Relaxed structures from a DFT study of these cases:
- a 2-atom Sn cluster on bare TaC(100)
- a single Sn adatom on bare TaC(100)
- a 3-atom Sn cluster on bare TaC(100)
- a 4-atom Sn cluster on bare TaC(100)
- a 5-atom Sn cluster on bare TaC(100)
- a 6-atom Sn cluster on bare TaC(100)

They can include metastable forms and reference structures, such as a clean host or a free molecule. Learned potentials proposed many of the starting structures, and made any amorphous part.

A slab (C52Sn4Ta52), relaxed in PBEsol with the first 52 atoms held:
108
Lattice="11.3545 0 0 0 11.3545 0 0 0 25.2" pbc="T T F"
C 0 0 2
Ta 2.184 0.437 2
C 4.367 0.873 2
Ta 6.551 1.31 2
C 8.734 1.747 2
Ta 10.918 2.184 2
C 1.747 2.62 2
Ta 3.93 3.057 2
C 6.114 3.494 2
Ta 8.298 3.93 2
C 10.481 4.367 2
Ta 1.31 4.804 2
C 3.494 5.24 2
Ta 5.677 5.677 2
C 7.861 6.114 2
Ta 10.044 6.551 2
C 0.873 6.987 2
Ta 3.057 7.424 2
C 5.24 7.861 2
Ta 7.424 8.298 2
C 9.608 8.734 2
Ta 0.437 9.171 2
C 2.62 9.608 2
Ta 4.804 10.044 2
C 6.987 10.481 2
Ta 9.171 10.918 2
Ta 0 0 4.227
C 2.184 0.437 4.227
Ta 4.367 0.873 4.227
C 6.551 1.31 4.227
Ta 8.734 1.747 4.227
C 10.918 2.184 4.227
Ta 1.747 2.62 4.227
C 3.93 3.057 4.227
Ta 6.114 3.494 4.227
C 8.298 3.93 4.227
Ta 10.481 4.367 4.227
C 1.31 4.804 4.227
Ta 3.494 5.24 4.227
C 5.677 5.677 4.227
Ta 7.861 6.114 4.227
C 10.044 6.551 4.227
Ta 0.873 6.987 4.227
C 3.057 7.424 4.227
Ta 5.24 7.861 4.227
C 7.424 8.298 4.227
Ta 9.608 8.734 4.227
C 0.437 9.171 4.227
Ta 2.62 9.608 4.227
C 4.804 10.044 4.227
Ta 6.987 10.481 4.227
C 9.171 10.918 4.227
Ta 2.195 0.428 6.397
Ta 6.541 1.312 6.406
Ta 10.915 2.186 6.384
Ta 3.939 3.061 6.402
Ta 8.287 3.934 6.399
Ta 1.315 4.827 6.403
Ta 5.67 5.68 6.44
Ta 10.05 6.55 6.39
Ta 7.417 8.295 6.405
Ta 0.45 9.155 6.404
Ta 4.8 10.039 6.443
Ta 9.162 10.917 6.381
C 4.364 0.873 6.452
C 8.732 1.746 6.456
C 1.746 2.624 6.456
C 6.111 3.494 6.456
C 10.477 4.368 6.456
C 3.492 5.243 6.467
C 7.861 6.115 6.465
C 0.877 6.989 6.459
Ta 3.055 7.424 6.469
C 5.244 7.861 6.495
C 9.606 8.733 6.461
C 2.62 9.603 6.47
C 6.983 10.481 6.465
C 0.002 11.352 6.456
Ta 11.343 0.007 8.519
Ta 4.348 0.923 8.549
Ta 8.744 1.748 8.522
Ta 1.728 2.612 8.521
Ta 10.483 4.352 8.522
Ta 9.611 8.745 8.523
Ta 6.138 3.448 8.554
Ta 3.461 5.184 8.575
C 5.664 5.688 8.61
Ta 7.911 6.115 8.555
Ta 0.812 6.975 8.579
Ta 5.304 7.872 8.647
Ta 2.572 9.648 8.578
C 4.799 10.028 8.61
Ta 7.031 10.502 8.557
C 2.169 0.449 8.694
C 6.56 1.317 8.697
C 10.915 2.185 8.694
C 3.92 3.047 8.703
C 8.306 3.917 8.685
C 1.297 4.791 8.697
C 10.04 6.55 8.723
C 3.082 7.433 8.651
C 7.44 8.298 8.705
C 0.425 9.184 8.695
C 9.176 10.918 8.705
Sn 5.798 5.377 10.839
Sn 4.833 10.373 10.837
Sn 2.596 7.329 10.892
Sn 5.149 7.841 12.168

A slab (C52Sn5Ta52), relaxed in r2SCAN+rVV10 with the first 52 atoms held:
109
Lattice="11.3545 0 0 0 11.3545 0 0 0 25.2" pbc="T T F"
C 0 0 2
Ta 2.184 0.437 2
C 4.367 0.873 2
Ta 6.551 1.31 2
C 8.734 1.747 2
Ta 10.918 2.184 2
C 1.747 2.62 2
Ta 3.93 3.057 2
C 6.114 3.494 2
Ta 8.298 3.93 2
C 10.481 4.367 2
Ta 1.31 4.804 2
C 3.494 5.24 2
Ta 5.677 5.677 2
C 7.861 6.114 2
Ta 10.044 6.551 2
C 0.873 6.987 2
Ta 3.057 7.424 2
C 5.24 7.861 2
Ta 7.424 8.298 2
C 9.608 8.734 2
Ta 0.437 9.171 2
C 2.62 9.608 2
Ta 4.804 10.044 2
C 6.987 10.481 2
Ta 9.171 10.918 2
Ta 0 0 4.227
C 2.184 0.437 4.227
Ta 4.367 0.873 4.227
C 6.551 1.31 4.227
Ta 8.734 1.747 4.227
C 10.918 2.184 4.227
Ta 1.747 2.62 4.227
C 3.93 3.057 4.227
Ta 6.114 3.494 4.227
C 8.298 3.93 4.227
Ta 10.481 4.367 4.227
C 1.31 4.804 4.227
Ta 3.494 5.24 4.227
C 5.677 5.677 4.227
Ta 7.861 6.114 4.227
C 10.044 6.551 4.227
Ta 0.873 6.987 4.227
C 3.057 7.424 4.227
Ta 5.24 7.861 4.227
C 7.424 8.298 4.227
Ta 9.608 8.734 4.227
C 0.437 9.171 4.227
Ta 2.62 9.608 4.227
C 4.804 10.044 4.227
Ta 6.987 10.481 4.227
C 9.171 10.918 4.227
Ta 6.551 1.292 6.409
Ta 3.924 3.049 6.387
Ta 8.313 3.922 6.4
Ta 1.298 4.8 6.41
Ta 5.674 5.691 6.381
Ta 10.047 6.55 6.398
Ta 3.058 7.431 6.411
Ta 7.415 8.317 6.411
Ta 0.439 9.176 6.439
Ta 2.187 0.429 6.466
C 4.367 0.871 6.494
C 8.736 1.745 6.483
Ta 10.924 2.18 6.458
C 1.751 2.617 6.487
C 6.117 3.494 6.469
C 10.482 4.368 6.482
C 3.491 5.241 6.472
C 7.858 6.117 6.471
C 0.874 6.985 6.482
C 5.239 7.863 6.48
C 9.606 8.735 6.486
C 2.62 9.61 6.49
Ta 4.807 10.043 6.471
C 6.984 10.484 6.486
Ta 9.166 10.923 6.464
C 0.002 11.352 6.503
Ta 6.106 3.517 8.537
Ta 3.505 5.247 8.542
Ta 7.847 6.099 8.543
Ta 4.404 0.928 8.607
Ta 8.666 1.807 8.595
C 10.924 2.18 8.643
Ta 1.792 2.692 8.584
Ta 10.462 4.408 8.581
Ta 0.889 6.942 8.577
Ta 5.255 7.807 8.584
Ta 9.567 8.658 8.585
Ta 2.651 9.54 8.621
C 4.798 10.047 8.642
Ta 6.99 10.483 8.614
Ta 11.34 0 8.659
C 2.187 0.435 8.705
C 6.553 1.334 8.719
C 3.939 3.068 8.727
C 8.283 3.944 8.716
C 1.317 4.81 8.738
C 5.677 5.676 8.727
C 10.031 6.54 8.728
C 3.054 7.401 8.71
C 7.426 8.284 8.709
C 0.431 9.167 8.653
C 9.174 10.919 8.686
Sn 10.844 2.287 10.902
Sn 0.423 9.081 10.937
Sn 4.892 9.97 10.891
Sn 2.227 0.378 11.021
Sn 9.115 10.943 10.978

A slab (C52Sn5Ta52), relaxed in r2SCAN+rVV10 with the first 52 atoms held:
109
Lattice="11.3545 0 0 0 11.3545 0 0 0 25.2" pbc="T T F"
C 0 0 2
Ta 2.184 0.437 2
C 4.367 0.873 2
Ta 6.551 1.31 2
C 8.734 1.747 2
Ta 10.918 2.184 2
C 1.747 2.62 2
Ta 3.93 3.057 2
C 6.114 3.494 2
Ta 8.298 3.93 2
C 10.481 4.367 2
Ta 1.31 4.804 2
C 3.494 5.24 2
Ta 5.677 5.677 2
C 7.861 6.114 2
Ta 10.044 6.551 2
C 0.873 6.987 2
Ta 3.057 7.424 2
C 5.24 7.861 2
Ta 7.424 8.298 2
C 9.608 8.734 2
Ta 0.437 9.171 2
C 2.62 9.608 2
Ta 4.804 10.044 2
C 6.987 10.481 2
Ta 9.171 10.918 2
Ta 0 0 4.227
C 2.184 0.437 4.227
Ta 4.367 0.873 4.227
C 6.551 1.31 4.227
Ta 8.734 1.747 4.227
C 10.918 2.184 4.227
Ta 1.747 2.62 4.227
C 3.93 3.057 4.227
Ta 6.114 3.494 4.227
C 8.298 3.93 4.227
Ta 10.481 4.367 4.227
C 1.31 4.804 4.227
Ta 3.494 5.24 4.227
C 5.677 5.677 4.227
Ta 7.861 6.114 4.227
C 10.044 6.551 4.227
Ta 0.873 6.987 4.227
C 3.057 7.424 4.227
Ta 5.24 7.861 4.227
C 7.424 8.298 4.227
Ta 9.608 8.734 4.227
C 0.437 9.171 4.227
Ta 2.62 9.608 4.227
C 4.804 10.044 4.227
Ta 6.987 10.481 4.227
C 9.171 10.918 4.227
Ta 2.183 0.418 6.398
Ta 10.909 2.184 6.394
Ta 3.937 3.054 6.402
Ta 1.302 4.815 6.394
Ta 3.056 7.429 6.414
Ta 7.426 8.294 6.4
Ta 4.799 10.047 6.4
Ta 9.174 10.921 6.414
C 4.366 0.874 6.479
Ta 6.55 1.321 6.453
C 8.732 1.752 6.487
C 1.748 2.618 6.473
C 6.118 3.498 6.49
Ta 8.294 3.935 6.485
C 10.48 4.367 6.488
C 3.494 5.236 6.481
Ta 5.687 5.671 6.452
C 7.861 6.116 6.493
Ta 10.04 6.55 6.476
C 0.87 6.987 6.486
C 5.241 7.863 6.479
C 9.61 8.733 6.485
Ta 0.441 9.162 6.465
C 2.62 9.602 6.481
C 6.988 10.484 6.476
C 11.353 11.351 6.477
Ta 1.756 2.61 8.54
Ta 0.009 0.039 8.575
Ta 4.319 0.862 8.579
C 6.552 1.317 8.615
Ta 8.773 1.697 8.599
Ta 6.045 3.478 8.638
Ta 10.545 4.316 8.589
Ta 3.457 5.226 8.582
C 5.676 5.68 8.626
Ta 7.849 6.191 8.629
Ta 0.923 6.961 8.615
Ta 5.229 7.897 8.579
Ta 9.569 8.794 8.61
C 0.436 9.161 8.617
Ta 2.661 9.607 8.583
Ta 6.981 10.451 8.573
C 2.185 0.438 8.723
C 10.922 2.174 8.743
C 3.907 3.046 8.7
C 8.294 3.937 8.711
C 1.328 4.786 8.737
C 10.05 6.55 8.665
C 3.066 7.42 8.708
C 7.42 8.325 8.722
C 4.798 10.038 8.729
C 9.169 10.921 8.719
Sn 6.502 1.211 10.859
Sn 5.602 5.735 10.882
Sn 10.118 6.61 10.939
Sn 0.468 9.226 10.859
Sn 8.155 3.899 11.018

A slab (C52Sn5Ta52), relaxed in r2SCAN+rVV10 with the first 52 atoms held:
109
Lattice="11.3545 0 0 0 11.3545 0 0 0 25.2" pbc="T T F"
C 0 0 2
Ta 2.184 0.437 2
C 4.367 0.873 2
Ta 6.551 1.31 2
C 8.734 1.747 2
Ta 10.918 2.184 2
C 1.747 2.62 2
Ta 3.93 3.057 2
C 6.114 3.494 2
Ta 8.298 3.93 2
C 10.481 4.367 2
Ta 1.31 4.804 2
C 3.494 5.24 2
Ta 5.677 5.677 2
C 7.861 6.114 2
Ta 10.044 6.551 2
C 0.873 6.987 2
Ta 3.057 7.424 2
C 5.24 7.861 2
Ta 7.424 8.298 2
C 9.608 8.734 2
Ta 0.437 9.171 2
C 2.62 9.608 2
Ta 4.804 10.044 2
C 6.987 10.481 2
Ta 9.171 10.918 2
Ta 0 0 4.227
C 2.184 0.437 4.227
Ta 4.367 0.873 4.227
C 6.551 1.31 4.227
Ta 8.734 1.747 4.227
C 10.918 2.184 4.227
Ta 1.747 2.62 4.227
C 3.93 3.057 4.227
Ta 6.114 3.494 4.227
C 8.298 3.93 4.227
Ta 10.481 4.367 4.227
C 1.31 4.804 4.227
Ta 3.494 5.24 4.227
C 5.677 5.677 4.227
Ta 7.861 6.114 4.227
C 10.044 6.551 4.227
Ta 0.873 6.987 4.227
C 3.057 7.424 4.227
Ta 5.24 7.861 4.227
C 7.424 8.298 4.227
Ta 9.608 8.734 4.227
C 0.437 9.171 4.227
Ta 2.62 9.608 4.227
C 4.804 10.044 4.227
Ta 6.987 10.481 4.227
C 9.171 10.918 4.227
Ta 2.175 0.418 6.4
Ta 6.564 1.317 6.402
Ta 10.906 2.18 6.399
Ta 3.943 3.055 6.38
Ta 1.292 4.81 6.389
Ta 5.692 5.681 6.413
Ta 3.047 7.44 6.413
Ta 7.431 8.303 6.448
Ta 4.805 10.041 6.407
Ta 9.174 10.911 6.422
C 4.369 0.874 6.475
C 8.736 1.749 6.486
C 1.748 2.614 6.469
C 6.113 3.499 6.478
Ta 8.299 3.939 6.469
C 10.478 4.371 6.479
C 3.491 5.243 6.472
C 7.865 6.117 6.506
Ta 10.033 6.554 6.494
C 0.867 6.984 6.49
C 5.238 7.859 6.469
C 9.604 8.735 6.509
Ta 0.424 9.167 6.456
C 2.617 9.605 6.47
C 6.988 10.485 6.477
C 11.353 11.349 6.478
Ta 4.362 0.879 8.545
Ta 1.77 2.618 8.533
Ta 3.493 5.228 8.539
Ta 0.007 0.056 8.591
Ta 8.738 1.714 8.589
Ta 6.055 3.485 8.578
C 8.304 3.938 8.631
Ta 10.542 4.299 8.61
Ta 0.935 6.958 8.595
Ta 5.181 7.842 8.571
C 7.436 8.299 8.634
C 0.425 9.148 8.632
Ta 2.669 9.627 8.576
Ta 6.955 10.531 8.585
C 2.198 0.445 8.693
C 6.54 1.313 8.72
C 10.936 2.174 8.738
C 3.925 3.056 8.725
C 1.331 4.788 8.694
C 5.651 5.681 8.705
Ta 7.802 6.106 8.65
C 10.021 6.563 8.703
C 3.063 7.414 8.734
Ta 9.596 8.81 8.675
C 4.79 10.058 8.711
C 9.167 10.938 8.738
Sn 8.144 3.797 10.882
Sn 7.057 8.499 10.873
Sn 0.672 9.494 10.871
Sn 10.223 6.049 10.971
Sn 9.625 8.572 12.206

A slab (C52Sn5Ta52), relaxed in r2SCAN+rVV10 with the first 52 atoms held:
109
Lattice="11.3545 0 0 0 11.3545 0 0 0 25.2" pbc="T T F"
C 0 0 2
Ta 2.184 0.437 2
C 4.367 0.873 2
Ta 6.551 1.31 2
C 8.734 1.747 2
Ta 10.918 2.184 2
C 1.747 2.62 2
Ta 3.93 3.057 2
C 6.114 3.494 2
Ta 8.298 3.93 2
C 10.481 4.367 2
Ta 1.31 4.804 2
C 3.494 5.24 2
Ta 5.677 5.677 2
C 7.861 6.114 2
Ta 10.044 6.551 2
C 0.873 6.987 2
Ta 3.057 7.424 2
C 5.24 7.861 2
Ta 7.424 8.298 2
C 9.608 8.734 2
Ta 0.437 9.171 2
C 2.62 9.608 2
Ta 4.804 10.044 2
C 6.987 10.481 2
Ta 9.171 10.918 2
Ta 0 0 4.227
C 2.184 0.437 4.227
Ta 4.367 0.873 4.227
C 6.551 1.31 4.227
Ta 8.734 1.747 4.227
C 10.918 2.184 4.227
Ta 1.747 2.62 4.227
C 3.93 3.057 4.227
Ta 6.114 3.494 4.227
C 8.298 3.93 4.227
Ta 10.481 4.367 4.227
C 1.31 4.804 4.227
Ta 3.494 5.24 4.227
C 5.677 5.677 4.227
Ta 7.861 6.114 4.227
C 10.044 6.551 4.227
Ta 0.873 6.987 4.227
C 3.057 7.424 4.227
Ta 5.24 7.861 4.227
C 7.424 8.298 4.227
Ta 9.608 8.734 4.227
C 0.437 9.171 4.227
Ta 2.62 9.608 4.227
C 4.804 10.044 4.227
Ta 6.987 10.481 4.227
C 9.171 10.918 4.227
Ta 2.167 0.417 6.404
Ta 6.568 1.335 6.406
Ta 10.89 2.182 6.414
Ta 3.943 3.066 6.399
Ta 1.305 4.804 6.394
Ta 3.058 7.423 6.42
Ta 7.427 8.279 6.399
Ta 4.792 10.033 6.383
Ta 9.183 10.928 6.416
C 11.351 0 6.479
C 4.367 0.871 6.473
C 8.729 1.754 6.475
C 1.744 2.612 6.471
C 6.12 3.498 6.481
Ta 8.293 3.939 6.488
C 10.477 4.367 6.486
C 3.496 5.237 6.464
Ta 5.69 5.663 6.461
C 7.863 6.118 6.514
Ta 10.036 6.546 6.463
C 0.874 6.984 6.475
C 5.242 7.855 6.485
C 9.608 8.733 6.49
Ta 0.442 9.172 6.46
C 2.62 9.602 6.479
C 6.986 10.481 6.476
Ta 4.358 0.861 8.542
Ta 1.767 2.607 8.542
Ta 6.965 10.488 8.54
Ta 11.353 0.052 8.585
Ta 8.726 1.696 8.608
Ta 6.07 3.44 8.611
Ta 10.545 4.316 8.593
Ta 3.449 5.218 8.57
C 5.692 5.679 8.642
Ta 0.949 6.968 8.583
Ta 5.221 7.893 8.572
Ta 9.565 8.796 8.599
C 0.432 9.157 8.617
Ta 2.659 9.616 8.586
C 2.183 0.436 8.708
C 6.534 1.295 8.706
C 10.927 2.176 8.738
C 3.915 3.03 8.717
C 8.292 3.96 8.675
C 1.325 4.788 8.726
Ta 7.841 6.171 8.706
C 10.039 6.56 8.671
C 3.064 7.419 8.707
C 7.421 8.316 8.728
C 4.802 10.046 8.74
C 9.151 10.928 8.741
Sn 8.267 3.522 10.949
Sn 5.312 5.507 10.89
Sn 10.41 6.519 10.943
Sn 0.504 9.301 10.857
Sn 7.814 6.168 12.136

A slab (C52Sn5Ta52), relaxed in RPBE with the first 52 atoms held:
109
Lattice="11.3545 0 0 0 11.3545 0 0 0 25.2" pbc="T T F"
C 0 0 2
Ta 2.184 0.437 2
C 4.367 0.873 2
Ta 6.551 1.31 2
C 8.734 1.747 2
Ta 10.918 2.184 2
C 1.747 2.62 2
Ta 3.93 3.057 2
C 6.114 3.494 2
Ta 8.298 3.93 2
C 10.481 4.367 2
Ta 1.31 4.804 2
C 3.494 5.24 2
Ta 5.677 5.677 2
C 7.861 6.114 2
Ta 10.044 6.551 2
C 0.873 6.987 2
Ta 3.057 7.424 2
C 5.24 7.861 2
Ta 7.424 8.298 2
C 9.608 8.734 2
Ta 0.437 9.171 2
C 2.62 9.608 2
Ta 4.804 10.044 2
C 6.987 10.481 2
Ta 9.171 10.918 2
Ta 0 0 4.227
C 2.184 0.437 4.227
Ta 4.367 0.873 4.227
C 6.551 1.31 4.227
Ta 8.734 1.747 4.227
C 10.918 2.184 4.227
Ta 1.747 2.62 4.227
C 3.93 3.057 4.227
Ta 6.114 3.494 4.227
C 8.298 3.93 4.227
Ta 10.481 4.367 4.227
C 1.31 4.804 4.227
Ta 3.494 5.24 4.227
C 5.677 5.677 4.227
Ta 7.861 6.114 4.227
C 10.044 6.551 4.227
Ta 0.873 6.987 4.227
C 3.057 7.424 4.227
Ta 5.24 7.861 4.227
C 7.424 8.298 4.227
Ta 9.608 8.734 4.227
C 0.437 9.171 4.227
Ta 2.62 9.608 4.227
C 4.804 10.044 4.227
Ta 6.987 10.481 4.227
C 9.171 10.918 4.227
Ta 6.551 1.296 6.441
Ta 3.925 3.049 6.419
Ta 8.309 3.924 6.431
Ta 1.3 4.801 6.441
Ta 5.675 5.687 6.41
Ta 10.046 6.551 6.428
Ta 3.057 7.43 6.443
Ta 7.415 8.313 6.442
Ta 2.187 0.432 6.494
C 4.367 0.87 6.524
C 8.736 1.746 6.512
Ta 10.924 2.181 6.49
C 1.75 2.619 6.517
C 6.116 3.493 6.496
C 10.482 4.367 6.509
C 3.492 5.24 6.498
C 7.859 6.117 6.498
C 0.872 6.986 6.51
C 5.238 7.862 6.508
C 9.605 8.736 6.514
Ta 0.439 9.175 6.472
C 2.621 9.611 6.52
Ta 4.808 10.044 6.503
C 6.986 10.484 6.511
Ta 9.165 10.923 6.495
C 0.002 11.351 6.537
Ta 1.788 2.681 8.645
Ta 6.109 3.514 8.59
Ta 10.465 4.406 8.634
Ta 3.505 5.243 8.595
Ta 7.848 6.103 8.596
Ta 0.888 6.946 8.631
Ta 5.25 7.809 8.636
Ta 9.57 8.671 8.641
Ta 11.343 0.001 8.722
Ta 4.4 0.923 8.666
Ta 8.677 1.798 8.65
C 10.924 2.184 8.718
C 0.429 9.167 8.729
Ta 2.644 9.554 8.679
C 4.799 10.046 8.72
Ta 6.988 10.483 8.668
C 2.188 0.434 8.774
C 6.553 1.333 8.79
C 3.941 3.069 8.796
C 8.285 3.944 8.788
C 1.317 4.81 8.809
C 5.677 5.675 8.798
C 10.031 6.542 8.798
C 3.054 7.401 8.781
C 7.423 8.284 8.777
C 9.174 10.92 8.758
Sn 10.84 2.322 11.031
Sn 4.914 9.964 11.018
Sn 0.429 9.06 11.063
Sn 9.066 10.933 11.106
Sn 2.239 0.432 11.156

A slab (C52Sn5Ta52), relaxed in PBEsol with the first 52 atoms held:
109
Lattice="11.3545 0 0 0 11.3545 0 0 0 25.2" pbc="T T F"
C 0 0 2
Ta 2.184 0.437 2
C 4.367 0.873 2
Ta 6.551 1.31 2
C 8.734 1.747 2
Ta 10.918 2.184 2
C 1.747 2.62 2
Ta 3.93 3.057 2
C 6.114 3.494 2
Ta 8.298 3.93 2
C 10.481 4.367 2
Ta 1.31 4.804 2
C 3.494 5.24 2
Ta 5.677 5.677 2
C 7.861 6.114 2
Ta 10.044 6.551 2
C 0.873 6.987 2
Ta 3.057 7.424 2
C 5.24 7.861 2
Ta 7.424 8.298 2
C 9.608 8.734 2
Ta 0.437 9.171 2
C 2.62 9.608 2
Ta 4.804 10.044 2
C 6.987 10.481 2
Ta 9.171 10.918 2
Ta 0 0 4.227
C 2.184 0.437 4.227
Ta 4.367 0.873 4.227
C 6.551 1.31 4.227
Ta 8.734 1.747 4.227
C 10.918 2.184 4.227
Ta 1.747 2.62 4.227
C 3.93 3.057 4.227
Ta 6.114 3.494 4.227
C 8.298 3.93 4.227
Ta 10.481 4.367 4.227
C 1.31 4.804 4.227
Ta 3.494 5.24 4.227
C 5.677 5.677 4.227
Ta 7.861 6.114 4.227
C 10.044 6.551 4.227
Ta 0.873 6.987 4.227
C 3.057 7.424 4.227
Ta 5.24 7.861 4.227
C 7.424 8.298 4.227
Ta 9.608 8.734 4.227
C 0.437 9.171 4.227
Ta 2.62 9.608 4.227
C 4.804 10.044 4.227
Ta 6.987 10.481 4.227
C 9.171 10.918 4.227
Ta 6.551 1.295 6.4
Ta 10.925 2.181 6.447
Ta 3.926 3.051 6.381
Ta 8.309 3.926 6.391
Ta 1.3 4.802 6.399
Ta 5.676 5.69 6.376
Ta 10.046 6.549 6.39
Ta 3.057 7.427 6.401
Ta 7.414 8.313 6.402
Ta 0.438 9.173 6.433
Ta 2.187 0.432 6.455
C 4.368 0.872 6.473
C 8.736 1.746 6.464
C 1.751 2.619 6.468
C 6.117 3.494 6.453
C 10.482 4.369 6.464
C 3.491 5.24 6.456
C 7.859 6.118 6.455
C 0.873 6.984 6.464
C 5.238 7.863 6.462
C 9.605 8.735 6.466
C 2.621 9.609 6.47
Ta 4.808 10.044 6.454
C 6.985 10.484 6.465
Ta 9.165 10.922 6.451
C 0.001 11.352 6.482
Ta 6.109 3.516 8.515
Ta 3.506 5.245 8.52
Ta 7.848 6.102 8.521
Ta 11.341 -0.001 8.625
Ta 4.404 0.929 8.579
Ta 8.67 1.804 8.565
C 10.924 2.181 8.627
Ta 1.793 2.69 8.561
Ta 10.464 4.406 8.553
Ta 0.887 6.944 8.552
Ta 5.252 7.809 8.556
Ta 9.567 8.662 8.561
C 0.429 9.168 8.635
Ta 2.648 9.542 8.589
C 4.797 10.048 8.623
Ta 6.987 10.483 8.582
C 2.187 0.433 8.675
C 6.554 1.334 8.698
C 3.941 3.069 8.704
C 8.287 3.944 8.698
C 1.317 4.81 8.716
C 5.677 5.676 8.705
C 10.032 6.541 8.707
C 3.054 7.401 8.692
C 7.422 8.284 8.69
C 9.175 10.92 8.66
Sn 10.864 2.27 10.874
Sn 0.42 9.086 10.9
Sn 4.888 9.991 10.859
Sn 9.101 10.925 10.934
Sn 2.23 0.409 10.97

A slab (C52Sn5Ta52), relaxed in RPBE with the first 52 atoms held:
109
Lattice="11.3545 0 0 0 11.3545 0 0 0 25.2" pbc="T T F"
C 0 0 2
Ta 2.184 0.437 2
C 4.367 0.873 2
Ta 6.551 1.31 2
C 8.734 1.747 2
Ta 10.918 2.184 2
C 1.747 2.62 2
Ta 3.93 3.057 2
C 6.114 3.494 2
Ta 8.298 3.93 2
C 10.481 4.367 2
Ta 1.31 4.804 2
C 3.494 5.24 2
Ta 5.677 5.677 2
C 7.861 6.114 2
Ta 10.044 6.551 2
C 0.873 6.987 2
Ta 3.057 7.424 2
C 5.24 7.861 2
Ta 7.424 8.298 2
C 9.608 8.734 2
Ta 0.437 9.171 2
C 2.62 9.608 2
Ta 4.804 10.044 2
C 6.987 10.481 2
Ta 9.171 10.918 2
Ta 0 0 4.227
C 2.184 0.437 4.227
Ta 4.367 0.873 4.227
C 6.551 1.31 4.227
Ta 8.734 1.747 4.227
C 10.918 2.184 4.227
Ta 1.747 2.62 4.227
C 3.93 3.057 4.227
Ta 6.114 3.494 4.227
C 8.298 3.93 4.227
Ta 10.481 4.367 4.227
C 1.31 4.804 4.227
Ta 3.494 5.24 4.227
C 5.677 5.677 4.227
Ta 7.861 6.114 4.227
C 10.044 6.551 4.227
Ta 0.873 6.987 4.227
C 3.057 7.424 4.227
Ta 5.24 7.861 4.227
C 7.424 8.298 4.227
Ta 9.608 8.734 4.227
C 0.437 9.171 4.227
Ta 2.62 9.608 4.227
C 4.804 10.044 4.227
Ta 6.987 10.481 4.227
C 9.171 10.918 4.227
Ta 2.175 0.421 6.433
Ta 6.562 1.315 6.434
Ta 10.907 2.182 6.432
Ta 3.941 3.055 6.411
Ta 1.293 4.81 6.421
Ta 5.69 5.681 6.445
Ta 3.048 7.437 6.445
Ta 4.806 10.042 6.439
C 4.368 0.874 6.5
C 8.736 1.749 6.516
C 1.747 2.616 6.495
C 6.113 3.497 6.507
Ta 8.299 3.939 6.506
C 10.479 4.37 6.511
C 3.491 5.242 6.499
C 7.865 6.116 6.538
Ta 10.035 6.553 6.53
C 0.868 6.985 6.521
C 5.238 7.859 6.496
Ta 7.43 8.301 6.485
C 9.605 8.735 6.54
Ta 0.426 9.168 6.491
C 2.618 9.605 6.496
C 6.987 10.482 6.507
Ta 9.174 10.911 6.455
C 11.353 11.351 6.508
Ta 0.007 0.05 8.645
Ta 4.362 0.879 8.598
Ta 8.737 1.717 8.644
Ta 1.766 2.618 8.587
Ta 6.058 3.484 8.633
Ta 3.493 5.228 8.592
Ta 5.186 7.843 8.625
Ta 2.666 9.624 8.63
Ta 6.96 10.526 8.64
C 8.301 3.935 8.708
Ta 10.532 4.311 8.671
Ta 7.81 6.106 8.71
Ta 0.93 6.961 8.653
C 7.433 8.3 8.711
Ta 9.599 8.8 8.735
C 0.428 9.153 8.707
C 2.197 0.445 8.764
C 6.54 1.311 8.79
C 10.934 2.175 8.809
C 3.923 3.056 8.796
C 1.33 4.789 8.766
C 5.651 5.679 8.774
C 10.025 6.561 8.781
C 3.063 7.414 8.801
C 4.793 10.057 8.781
C 9.168 10.936 8.809
Sn 8.133 3.778 11.011
Sn 7.037 8.468 11.006
Sn 0.711 9.488 11.001
Sn 10.251 6.069 11.121
Sn 9.623 8.626 12.429
